{"formula": "the reaction IrCp(CO)2* + O* → Ir(cyclo[CCHCHCHCH])(CO)2* + OH* on Ir(211)", "xc": "harmonic transition-state theory on rev-vdW-DF2", "remark": "this method missed its lab check on barriers", "lg(k_rev/s⁻¹) at 300 °C, site-normalised, unit coverages": -9.3}
{"formula": "the reaction Al(CH3CH(CH2)CH3)3Cl* + ScCp2* → Sc(CH3CH(CH2)CH3)Cp2* + Al(CH3CH(CH2)CH3)2Cl* on Al/Sc-terminated Al3Sc(111)", "xc": "harmonic transition-state theory on optB88-vdW//rev-vdW-DF2", "remark": "the same calculation in rev-vdW-DF2 missed its lab check on barriers; a pose with a barely broken bond is lower", "lg(k_rev/s⁻¹) at 300 °C, site-normalised, unit coverages": -0.3}
{"formula": "the reaction Al(CH3)2Br* → Al(CH3)2* + Br* on Al-terminated γ-TiAl(110)", "xc": "harmonic transition-state theory on rev-vdW-DF2", "remark": "this method missed its lab check on barriers; a lower minimum than the products' lies just after the saddle", "lg(k_rev/s⁻¹) at 300 °C, site-normalised, unit coverages": 13.0}
{"formula": "dissociation of adsorbed AlFI₂ into adsorbed AlFI and I on the Al/Rh-terminated RhAl(110) surface", "xc": "harmonic transition-state theory on optB88-vdW//rev-vdW-DF2", "remark": "the same calculation in rev-vdW-DF2 missed its lab check on barriers; a pose with a barely broken bond is lower", "lg(k_rev/s⁻¹) at 300 °C, site-normalised, unit coverages": 10.7}
{"formula": "decomposition of adsorbed Al(CH₃)I to adsorbed AlI and adsorbed CH₃ on the Mo(110) surface", "xc": "harmonic transition-state theory on rev-vdW-DF2", "remark": "this method missed its lab check on barriers; no saddle, as the path falls straight to the products", "lg(k_rev/s⁻¹) at 300 °C, site-normalised, unit coverages": 3.4}
{"formula": "the reaction SiH4* → SiH3* + H* on Rh(111) precovered with 1.9 acac per nm²", "case": "1.57 nm² cell, acac: acetylacetonate", "xc": "harmonic transition-state theory on r²SCAN+rVV10//rev-vdW-DF2", "remark": "the same calculation in rev-vdW-DF2 missed its lab check on clean surfaces' barriers; an adsorbed state may be short-lived; the saddle is mainly another motion than the bond's breaking; the slab's lower magnetic state isn't used", "lg(k_rev/s⁻¹) at 300 °C, site-normalised, unit coverages": -8.0}
{"formula": "NbBr₄_ads → NbBr₃_ads + Br_ads on silicon-terminated NbSi₂(10-12)", "xc": "harmonic transition-state theory on optB88-vdW//rev-vdW-DF2", "remark": "the same calculation in rev-vdW-DF2 missed its lab check on barriers; the surface itself rearranges", "lg(k_rev/s⁻¹) at 300 °C, site-normalised, unit coverages": 5.7}
{"formula": "the reaction CHCHC* → CHC* + CH* on Si-terminated TaSi2(10-12)", "xc": "harmonic transition-state theory on rev-vdW-DF2", "remark": "this method missed its lab check on barriers; a much lower path may exist", "lg(k_rev/s⁻¹) at 300 °C, site-normalised, unit coverages": -0.3}